GeInMg2Sr (I4mm), Mg_{In}^{0}, 25-atom supercell, elemental reference states by WC -> E_form 0.67 eV
Pd2ZnZr3 (P4mm), Vac_{Pd}^{0} (13-fold site), 24-atom supercell, elemental reference states by r²SCAN-L (remark: doubtful: it includes the strain energy of another functional's geometry) -> E_form 1.86 eV
Zr2O (P312), neutral O vacancy (site 1 of 5), 36-atom cell, Zr-rich by r²SCAN+D3(BJ) -> E_form -0.35 eV
Ba3CaTe4 (P2/c), Ba_{i}^{0}, 32-atom supercell, elemental reference states by r2SCAN -> E_form 1.70 eV
AlNb2 (I4/mcm), Vac_{Al}^{0}, supercell of 24 atoms, under niobium-rich conditions by MS-B86bl -> E_form 2.61 eV
CaIrPtSi2 (P4/nmm), Pt_{Ir}^{0}, 30-atom supercell, elemental reference states by PBEsol -> E_form -0.15 eV
Zn8SeTe7 (Cm), neutral F interstitial, 32-atom cell, from the pure elements by r2SCAN -> E_form -1.84 eV
La5S8Y3 (R-3m), Y_{La}^{0} (site 1 of 3), 32-atom supercell, elemental reference states by PET-MAD-S 1.6 (machine-learned potential) -> E_form 0.17 eV
AlHf3N2 (P6_3/mmc), Al_{Hf}^{0} (6-fold site), 48-atom supercell, elemental reference states by PBEsol -> E_form 2.66 eV
BeCl4Cu2 (I-42m), Cu_{i}^{0}, 35-atom supercell, elemental reference states by r²SCAN+D4 (remark: doubtful: it includes the strain energy of another functional's geometry) -> E_form 2.79 eV
Al2CaMg2N4 (Cm), Vac_{Al}^{0} (site 2 of 2), 27-atom supercell, elemental reference states by MACE-MPA-0 (machine-learned potential) -> E_form 7.10 eV
Pd12Sr (Immm), Vac_{Pd}^{0} (site 1 of 3), supercell of 26 atoms, under palladium-rich conditions by r2SCAN -> E_form 1.22 eV